{"formula": "gas-phase ligand exchange Rh(EtCp)(CO)2 + Al(CH3)3 → Rh(CH3)(CO)2 + Al(EtCp)(CH3)2", "xc": "transition-state theory with Eckart tunneling on r2SCAN-D4//ωB97X-D3(BJ)", "remark": "not checked against measurements; one step's saddle wasn't found in DFT", "log10 of the rate constant in cm³ molecule⁻¹ s⁻¹ (100 °C, high-pressure limit)": -30.1, "log10 of the rate constant in cm³ molecule⁻¹ s⁻¹ (200 °C, high-pressure limit)": -25.6, "log10 of the rate constant in cm³ molecule⁻¹ s⁻¹ (300 °C, high-pressure limit)": -23.4, "log10 of the rate constant in cm³ molecule⁻¹ s⁻¹ (400 °C, high-pressure limit)": -22.2}
{"formula": "cassiterite (tin dioxide)", "case": "N substitutional on O (N_O), spin state with total moment 1 μB for defect charge +4 and 2 μB for defect charge +3, metastable form of the defect at charge +3", "xc": "DD-r2SCAN", "remark": "it has rearranged away from the named sites; the same atoms are lower as another defect; one charge is never the lowest (negative U); from an extrapolated curve; such barriers missed their lab check, and real ones can be far lower", "classical capture barrier from the configuration-coordinate curves (electron capture at charge +4) [eV]": 0.05, "Marcus capture barrier (electron capture at charge +4) [eV]": 0.01, "Marcus capture barrier (hole capture at charge +3) [eV]": 0.98}
{"formula": "Si0.5Ge0.5(100)-(2×1), with one Cl on each dimer atom", "case": "etch step (*Si)SiCl3 → *SiCl + SiCl2(g) (SiCl2 leaving; once the site has reacted with 2 HCl), at the Si that starts bonded to Cl at 2.04, Cl at 2.04, Cl at 2.04 and Si at 2.38 Å, whose 2.04 Å bond breaks, whose 2.38 Å bond breaks, 1.22 nm² cell", "xc": "r2SCAN+rVV10", "remark": "this method missed its lab check on barriers; includes the strain of a crowded layer; may include the relief of strain in an etched pit; one random arrangement of the alloy", "reverse barrier (from the adsorbed products) [eV]": 0.44}
{"formula": "dicobalt hexacarbonyl tert-butylacetylene adsorbed on bare β-Ga2O3(010)", "case": "non-dissociative adsorption, θ = 0.73 nm⁻²", "xc": "r2SCAN+rVV10", "remark": "the surface is metastable, as it has a lower form", "largest change in Co-Co bond length on adsorption [Å]": -0.025}
{"formula": "Cl on O's site in amorphous In-Zn oxide (In:Zn = 2:1)", "case": "at an O site originally bonded to In at 2.07 Å, In at 2.15 Å, In at 2.23 Å, In at 2.52 Å", "xc": "DD-PBE0", "remark": "a learned potential made the glass; not checked against measurements; one site in one model; includes a lasting rearrangement of the glass", "Fermi level, counted upwards from the conduction band minimum, at which the ion takes two electrons and parts into a neutral O vacancy and a distant ion (charge +1) [eV]": 0.39}
{"formula": "reaction Ni(CH2CHCH2)(Cp)* → Ni(CH2CCH2)(Cp)* + H* on Ni-terminated δ-Ni2Si(100) (axes b < a < c) precovered with 22.9 Ni per nm²", "case": "surface cell area 1.05 nm²", "xc": "harmonic transition-state theory on RPBE//rev-vdW-DF2", "remark": "an adsorbate's ring lies on the surface, and has nearly left its metal; an adsorbed state may be short-lived; the program warned about an electronic state; may be too fast, as any rise to the separated fragments isn't counted", "log10 of the forward rate constant in s⁻¹ (200 °C)": 1.9, "log10 of the forward rate constant in s⁻¹ (300 °C)": 3.9, "log10 of the forward rate constant in s⁻¹ (400 °C)": 5.2}
{"formula": "V2AlC", "sg": "P63/mmc", "case": "Sc migration by the vacancy mechanism, on Al's site, paired with a vacancy of Al", "xc": "PBEsol on r2SCAN geometries", "remark": "the same calculation in r2SCAN missed its lab check; an upper bound", "activation energy of diffusion at a fixed vacancy concentration [eV]": 0.88}
{"formula": "antipolar orthorhombic (Pbca) HfO2 with Nd on 6.25% of the cation sites and compensating vacancies on 1.56% of the O sites", "case": "clamped to the polar phase's (111) plane at 0% biaxial strain, in its own lowest orientation, one quasi-random Hf30Nd2O63 cell", "xc": "DFT-PBEsol", "remark": "not checked against measurements", "shortest edge of the pseudocubic cell [Å]": 5.021, "middle edge of the pseudocubic cell [Å]": 5.081, "longest edge of the pseudocubic cell [Å]": 5.243}
{"formula": "diamond(100)(2×1) with each dimer atom capped by one H", "case": "etch step H2O2(g) → H2O (near the surface, with no covalent bond to it) + O (on a further C and a further H), with the surface's C-H parted (the first reaction of H2O2 near the C-C dimer bond of (*C)2(*CH)CH), 1.01 nm² surface cell", "xc": "HSE06-D3(BJ)//r2SCAN+rVV10", "remark": "not checked against measurements", "adsorption energy before reaction (negative if bound) [eV]": -0.16, "reaction energy (from the separated reactants to the product) [eV]": -3.13}
{"formula": "reaction Ir(MeCp)(cod)* → Ir(cod)* + (MeCp)* on Ir(111) precovered with 1.2 (MeCp) per nm²", "case": "1.61 nm² cell, cod: 1,5-cyclooctadiene", "xc": "rev-vdW-DF2", "remark": "this method missed its lab check on clean surfaces' barriers; the path may rise further; only an estimate, as no saddle converged", "activation barrier from the adsorbed reactant [eV]": 1.33}
{"formula": "sinoite (disilicon dinitride oxide)", "case": "C-N pair (C_N–N_O), charge +1, spin 1/2, about C1 symmetry, nucleus: Si with 1 O at 1.62 Å and 3 N at 1.72 to 1.76 Å, 5.57 Å from the atom with the most spin", "xc": "DFT-HSE06", "remark": "the isotropic part lacks core polarization", "isotropic ²⁹Si hyperfine coupling a [MHz]": -7.73, "axial ²⁹Si hyperfine coupling b (A∥ = a + 2b) [MHz]": -0.89}
{"formula": "(0001)-oriented β-Si3N4 with surface concentrations of 6.0 × 10¹⁴ OH/cm² and 6.0 × 10¹⁴ NH/cm²", "case": "Ta atom (in C16H40N4Ta, which has no bond to the surface; bonded to 4 N) of reacted Ta(NtBu)(NEt2)3 (turned into C16H40N4Ta (with H from the slab, with no bond to the surface)), at a coverage of 0.67/nm²", "xc": "PBEsol ΔSCF on r2SCAN+rVV10 geometries", "remark": "not checked against measurements; the surface is metastable, as it has a lower form; other products may be lower; less sure for a transition metal in a compound", "core-level Ta 4f7/2 binding-energy shift (relative to Ta bonded to 4 N in gaseous Ta(NtBu)(NEt2)3) [eV]": 1.28}
{"formula": "baddeleyite (zirconia)", "case": "K substitutional on Zr (K_Zr)", "xc": "DFT-HSE06", "displacement of the K atom from the lattice site (charge +1) [Å]": 0.72}
{"formula": "Ge(100)-(2×1), with one OH and one H on each dimer, and every OH on the same side of the row", "case": "band of the Ge-O stretch of OH bonded to Ge (3 modes per cell) at the reacting site before the step O-H* + Hf(NEtMe)4 → O-Hf(NEtMe)3* + HNEtMe, 1.3 nm² cell", "xc": "rev-vdW-DF2", "harmonic wavenumber (intensity-weighted mean) [cm-1]": 612}
{"formula": "amorphous InGaZnO4 quenched at 270 K/ps", "case": "O atom (of a hydroxyl; neighbours In at 2.10 Å (which has 5 O), Zn at 2.14 Å (4 O), Zn at 2.23 Å (4 O); H at 0.975 Å; 0.97 Å from the defect) at interstitial H (charge +1; as a hydroxyl; nearest metals Zn at 2.3 Å, Zn at 2.6 Å, In at 2.7 Å, Ga at 2.7 Å and Zn at 2.7 Å)", "xc": "r2SCAN with a full core hole", "remark": "such values missed their lab check; a learned potential made the glass", "shift of the onset of the O K-edge absorption (relative to the same atom without the defect) [eV]": 1.59, "shift of the centroid of the O K-edge absorption (relative to the same atom without the defect) [eV]": 0.49}
{"formula": "α-cristobalite SiO2(101) slab bearing 4.9 single silanols (≡Si-OH) per square nanometer of surface", "case": "band of the O-H stretch of weakly hydrogen-bonded OH bonded to Si (the highest in wavenumber of 3 such; one mode per cell) at the reacting site after the step Hf-O-H* + TiCl4 → Hf-O-TiCl3* + HCl (earlier: HfCl4 binds at O-H and loses Cl as HCl, then H2O replaces the grafted group's Cl with OH, releasing HCl (three times)), cell area 1.6 nm²", "xc": "r2SCAN+rVV10", "remark": "not checked against measurements; the product may have lower forms", "infrared intensity (per cell, field normal to the surface) [km/mol]": 14}
{"formula": "Na interstitial in a-Ni50Ta50", "case": "initial guess: largest voids, structure relaxed, mean across sites", "xc": "DFT-r2SCAN", "remark": "this method missed its lab check; a learned potential made the glass; single hops understate the barrier to diffusion", "barrier of the easiest single hop [eV]": 1.77}
{"formula": "amorphous In-Ga-Zn oxide (In:Ga:Zn = 2:3:1)", "case": "O atom (of a hydroxyl; neighbours Ga at 1.89 Å (which has 4 O), In at 2.14 Å (4 O); H at 0.990 Å; 0.99 Å from the defect) at an O vacancy holding two H (charge +2; as one H on metal and a hydroxyl; the missing O was bonded to 1 In and 2 Ga; nearest metals Ga at 1.8 Å, In at 2.2 Å, Ga at 2.5 Å, Ga at 3.4 Å and Ga at 3.8 Å)", "xc": "r2SCAN ΔSCF", "remark": "a learned potential made the glass; without the cell's charged background, about 0.2 eV higher per unit of positive charge", "core-level O 1s binding-energy shift (relative to its element's mean in the defect-free film) [eV]": 1.47}
{"formula": "adsorbate-free W(100)", "case": "one impact of a neutral 25 eV He atom, normally incident, aimed 1.45 Å from a top-layer W atom and 1.35 Å from one 1.5 Å deep, substrate temperature 0 K, depths relative to the highest substrate atom, negative above it", "xc": "r2SCAN molecular dynamics", "remark": "one trajectory, not a mean", "depth of the projectile (at 12.1 fs) [Å]": 0.71, "depth of the projectile (at 14.4 fs) [Å]": 1.33, "depth of the projectile (at 25.6 fs) [Å]": 4.12, "depth of the projectile (at 56.6 fs) [Å]": 4.40, "depth of the projectile (at 134.8 fs) [Å]": 5.22, "depth of the projectile (at 258.9 fs) [Å]": 5.07}
{"formula": "Si2H6 adsorbed on the Rh(111) surface precovered with 11.9 × 10^14 F atoms/cm²", "case": "surface cell area 1.01 nm²", "xc": "r2SCAN+rVV10//rev-vdW-DF2", "remark": "the same calculation in rev-vdW-DF2 missed its lab check on clean surfaces; an adsorbed state may be short-lived; it may split as it lands; the slab's lower magnetic state isn't used", "adsorption energy (negative if bound) [eV]": -1.36}
{"formula": "the reaction Al(C2H5)(acac)* → Al(C2H5)* + acac* on Al-terminated Ni2Al3(10-11)", "case": "acac: acetylacetonate", "xc": "harmonic transition-state theory on r2SCAN+rVV10//rev-vdW-DF2", "remark": "the same calculation in rev-vdW-DF2 missed its lab check on barriers", "log10 of the forward rate constant in s⁻¹ (200 °C)": -2.0, "log10 of the forward rate constant in s⁻¹ (300 °C)": 0.6, "log10 of the forward rate constant in s⁻¹ (400 °C)": 2.5, "log10 of the backward rate constant in s⁻¹ (300 °C, per site at unit coverages)": 1.7}
{"formula": "cleavage of the Zr–O bond by H3PO4 in water for the Zr(OH)3-OZr(OH)3 cluster model of ZrO2", "case": "explicit solvation by 4 further H2O, 1 mol dm⁻³ etchant, mechanism in which the metal first coordinates the new ligand", "xc": "ωB97M-V/C-PCM//B3LYP-D4", "remark": "this method missed its lab check; includes the metal's uptake of water; the metal may hold too few waters; forms with a further bridge, which can be much lower, were left out", "Gibbs energy of the reactant complex relative to the separated reactants (25 °C) [kJ/mol]": -163.9, "Gibbs energy of the first transition state relative to the separated reactants (Zr-O forms, 25 °C) [kJ/mol]": -130.6, "Gibbs energy of the first intermediate relative to the separated reactants (with the bond whole and a new group other than water on the metal, 25 °C) [kJ/mol]": -170.5, "Gibbs energy of the second intermediate relative to the separated reactants (with the bond whole and a new group other than water on the metal, 25 °C) [kJ/mol]": -113.6, "Gibbs energy of the third transition state relative to the separated reactants (Zr-O breaks, 25 °C) [kJ/mol]": -84.4, "Gibbs energy of the product complex relative to the separated reactants (25 °C) [kJ/mol]": -143.6}
{"formula": "zinc-blende AlAs", "sg": "F-43m", "case": "Sn migration by the vacancy mechanism, path: the lowest for long-range travel, on Al's site, paired with a vacancy of Al, charge -2", "xc": "DFT-r2SCAN", "remark": "a rival form or path lies close; not checked against measurements", "migration barrier at a hydrostatic volume change of -1.5% [eV]": 1.938, "migration barrier at a hydrostatic volume change of +1.5% [eV]": 1.970, "migration barrier at -2% biaxial strain in the (001) plane in the most favourable orientation [eV]": 1.726, "migration barrier at +2% biaxial strain in the (001) plane in the most favourable orientation [eV]": 1.834, "migration barrier at -1% strain under uniaxial stress along [110] in the most favourable orientation [eV]": 1.887, "migration barrier at +1% strain under uniaxial stress along [110] in the most favourable orientation [eV]": 1.928}
{"formula": "Al substituting for Co at the coincidence interface of Si-terminated CoSi2(111) with bcc Ta(110)", "case": "one solute atom per 1.22 nm², matched at 5:8 surface cells, rotated by 24.7°, Ta strained by 0.5% and -1.5%", "xc": "DFT-r2SCAN", "remark": "this method missed its lab check; an idealized interface, with no sites tried inside the Ta; the conductor would break within itself first", "Rice-Wang change in the work of separation per solute atom (negative if embrittling) (solute on the Ta fracture surface) [eV]": -0.26, "change in the work of separation per area (solute on the Ta fracture surface) [J/m²]": -0.03}